First-principles data

## AlIr (#221), suspended (110)-oriented film, 1.06 nm in thickness,, 5 atomic layers thick, top surface covered by an ordered hydrogen overlayer at 7.9 atoms nm⁻², T = 300 K, current ∥ [001]
r²SCAN results
remark: not checked against measurements
ballistic conductance per unit width: 8.51 G₀/nm
ballistic conductance per unit cross-sectional area: 0.623 ×10¹⁵ S/m²
specific ballistic conductance (G/A) divided by its bulk value: 1.93
ratio of electrical conductivity to that of the bulk for a common constant relaxation time: 1.92
ballistic conductance relative to the clean film along the same crystal direction: 0.788